Simulation summary

[DFT-r2SCAN] RhNi4Hf (F-43m): Bader partial charge averaged over Hf sites = 1.78 e, Bader partial charge averaged over Ni sites = -0.29 e, Bader partial charge averaged over Rh sites = -0.61 e
[r²SCAN+U] SrPuCl4 (C2/c): Bader partial charge averaged over Sr sites = 1.65 e, Bader partial charge averaged over Pu sites = 1.50 e, Bader partial charge averaged over Cl sites = -0.79 e